DFT results

The reaction Sn-O + NH3 → Sn-NH2 + H-O of one molecule with one Sn-O bond in glassy SnO2 (at one 2.06 Å bond picked as typical, with the attacked Sn bonded to 5 O, and the leaving O to 3 Sn at angles of 119° and 131° to the bond, with the molecule beside it, before it reacts) was studied in r2SCAN+rVV10 (remark: a learned potential made the glass; other bonds change too), where its Bader charge on the attacked Sn atom equals 2.55 e, its q_Bader(leaving O) equals -1.30 e, its q_Bader(N of the molecule) equals -1.41 e and its Bader charge of the transferred hydrogen equals 0.46 e.